Simulation summary

TPSS gives PtPdCs4Te4 (C2/m, monoclinic) a heat of formation of -0.8 eV per atom.
HSE gives GaNaK2I4 (P2/m, monoclinic) a heat of formation of -1.3 eV per atom.
optB88-vdW predicts that Hf3SSe3Te2 (Cm) (remark: doubtful: it includes the strain energy of another functional's geometry) has a heat of formation of -1.3 eV per atom.
GAM predicts that Pb3Hg2Mg2GeAs8 (C2, monoclinic) has a heat of formation of 0.1 eV per atom.
PET-OMAD-S (machine-learned potential) predicts that RhAsSe (P2_13, cubic) has a heat of formation of -0.6 eV per atom.
HSE predicts that Co3FeGe (Cmcm, orthorhombic) (remark: doubtful: it includes the strain energy of another functional's geometry) has a heat of formation of -0.3 eV per atom.
BEEF-vdW gives HgCd3S2Te2 (P3m1, trigonal) (remark: doubtful: it includes the strain energy of another functional's geometry) a heat of formation of -0.4 eV per atom.
r²SCAN predicts that PtMnSeS3 (Pm, monoclinic) (remark: not the ground state; doubtful: it includes the strain energy of another functional's geometry) has a heat of formation of -0.6 eV per atom.